Fm-3m CoSi2(111) on Pnma GeS(100) | r2SCAN+rVV10 with HSE06 band edges (remark: this method failed a lab check: a barrier's change between two metals on one substrate) | electron barrier: 1.05 eV | hole barrier: 0.64 eV
Na2Te(111) (Fm-3m) covered by RbN3(001) (I4/mcm) | r2SCAN+rVV10 | work of separation: 0.31 J/m² | shortest distance across: 2.33 Å | interface dipole: -1.30 eV
6H SiC(10-10) covered by TbTe(100) (Fm-3m) | r2SCAN+rVV10 | shortest distance across: 2.35 Å
BaO(100) (Fm-3m)/GeTe(100) (Fm-3m) stack | r2SCAN+rVV10 with HSE06 band edges | valence offset (film less substrate): -1.95 eV | conduction offset (film less substrate): 1.00 eV
film of Co2MnSn(100) (Fm-3m) on Ba2In2O5(100) (Ima2) | r2SCAN+rVV10 with HSE06 band edges (remark: this method failed a lab check: a barrier's change between two metals on one substrate) | electron barrier: 0.30 eV | hole barrier: 1.87 eV
a-ZrO2 with a largely disordered SrTi overlayer | r2SCAN (remark: a learned potential made the glass) | work function of the parted electrode: 2.741 eV | unrelaxed work of separation: 3.944 J/m²
P63/mmc Ta2GaC(0001) on Pm-3m PbTiO3(100) | r2SCAN+rVV10 (remark: this method failed a lab check: work of separation) | work of separation: 3.17 J/m²
Nb3Se4 in contact with SiGe(110) | r2SCAN with HSE06 band edges (remark: this method failed its lab check) | electron barrier: 0.45 eV | hole barrier: 0.58 eV
AlN(11-20) (P6_3mc) covered by HoMg(110) (Pm-3m) | r2SCAN+rVV10 | shortest distance across: 2.27 Å | interface dipole: 0.27 eV
a-Sn0.7La0.3O1.85 on a 4H-SiC substrate | dielectric-dependent PBE0 (remark: a learned potential made the glass) | calculated insulator gap: 3.846 eV
β-Al1.5Ga0.5O3/β-AlGaO3 on β-AlGaO3(001) | a dielectric-dependent hybrid with spin–orbit coupling | electron barrier from the first layer into the second: -0.380 eV | calculated first layer's gap: 6.909 eV | calculated second layer's gap: 6.349 eV
crystalline Ir on amorphous ZrO2 with 2 O/nm² between them | r2SCAN (remark: a learned potential made the glass) | work function of the parted electrode: 6.093 eV | unrelaxed work of separation: 2.099 J/m²
film of PrHg(100) (Pm-3m) on Cu3TaTe4(100) (P-43m) | r2SCAN+rVV10 with HSE06 band edges (remark: this method failed a lab check: a barrier's change between two metals on one substrate; 4f levels left out) | electron barrier: 0.56 eV | hole barrier: 1.07 eV
Fm-3m ScS(100) on Fddd BaAu2P4(111) | r2SCAN+rVV10 with HSE06 band edges (remark: this method failed a lab check: a barrier's change between two metals on one substrate) | electron barrier: 0.30 eV | hole barrier: 0.47 eV
SrSi6N8(100) (Imm2) covered by In(110) (I4/mmm) | r2SCAN+rVV10 (remark: this method failed a lab check: work of separation) | work of separation: 1.47 J/m²
Zr3GeO8(101) (I-42m) covered by FeSe2(001) (Pnnm) | r2SCAN+rVV10 | work of separation: 1.04 J/m² | shortest distance across: 1.88 Å | interface dipole: 0.50 eV
NbCr2 in contact with Ga2AsP(110) | r2SCAN with HSE06 band edges (remark: this method failed its lab check) | electron barrier: 0.68 eV | hole barrier: 1.13 eV
film of LaRu2(100) (Fd-3m) on BaTe3(001) (P-42_1m) | r2SCAN+rVV10 with HSE06 band edges (remark: this method failed a lab check: a barrier's change between two metals on one substrate) | electron barrier: 0.46 eV | hole barrier: 0.92 eV
film of NdTe(100) (Fm-3m) on LaBO3(101) (Pnma) | r2SCAN+rVV10 with HSE06 band edges (remark: this method failed a lab check: a barrier's change between two metals on one substrate; 4f levels left out) | electron barrier: 1.45 eV | hole barrier: 5.29 eV
Pmn21 Ag3AsS4(010) on P21/c La2SiO5(10-1) | r2SCAN+rVV10 with HSE06 band edges | valence offset (film less substrate): 1.35 eV | conduction offset (film less substrate): -3.30 eV
film of Pd(111) on Ta3N5(110) (pseudobrookite structure) | r2SCAN+rVV10 (remark: this method failed its lab check) | work of separation: 1.86 J/m² | work of adhesion (at most twice the metal's surface energy): 1.86 J/m² | contact angle: 91 degrees
Hf5Ge3 on 4H-SiC(000-1) | r2SCAN with HSE06 band edges (remark: this method failed its lab check) | electron barrier: 1.27 eV | hole barrier: 1.87 eV
amorphous Ta0.6Ga0.4O2.1 on 4H-SiC | r2SCAN (remark: a learned potential made the glass) | insulator density: 6.001 g/cm³ | insulator's optical permittivity: 3.448
GeTe(100) (Fm-3m)/ZrO2(111) (Fm-3m) stack | r2SCAN+rVV10 with HSE06 band edges | valence offset (film less substrate): 4.24 eV | conduction offset (film less substrate): -0.48 eV